pyrrole adsorbed on bare Rh(111) (coverage 1.01 per nm², intact) was studied in vdW-DF2, where its shortest bond from adsorbate C to surface Rh equals 2.21 Å.